First-principles data

r²SCAN+rVV10 run on (0 1 0)-oriented AuNi3Sn3 surface (space group Cm), 10.0 Å slab finished: density of electronic states g(E) within roughly 0.2 eV on either side of the Fermi level = 0.603 states/eV per atom
DFT-PBEsol run on (11-20)-oriented CoNi2Zn surface (space group R-3m), 5.0 Å slab finished: density of electronic states g(E) within roughly 0.2 eV on either side of the Fermi level = 1.215 states/eV per atom, spin polarization P close to the Fermi level = -66.29 %, maximum local spin moment = 1.923 Bohr magnetons
HISS run on (0 0 1)-oriented Ti3Zn2N surface (space group P4_132), 8.4 Å slab finished: density of electronic states g(E) within roughly 0.2 eV on either side of the Fermi level = 0.500 states/eV per atom
DFT (LDA) run on (11-20)-oriented ScCrAs2 surface (space group R-3m), 3.8 Å slab finished: density of electronic states g(E) within roughly 0.2 eV on either side of the Fermi level = 0.755 states/eV per atom, spin polarization P close to the Fermi level = 70.30 %, maximum local spin moment = 2.774 Bohr magnetons